First-principles data

An O atom (bonded to 2 Ga and 1 Zn; 2.48 Å from the defect) at an O vacancy holding one H (charge -1; as H on metal; the missing O was bonded to 3 Ga; nearest metals Ga at 1.9 Å, Ga at 2.4 Å, Ga at 2.5 Å, Ga at 2.7 Å and Zn at 3.4 Å) in InGaZnO4 (amorphous, quench rate = 3 K/ps) was studied in LAK on r2SCAN geometries (remark: such values missed their lab check; a learned potential made the glass; it may ionize in a larger cell; metals trap two of the electrons, and in HSE06 such forms are almost never as stable as charge +1), where its quadrupole coupling C_Q of ¹⁷O equals 5.07 MHz.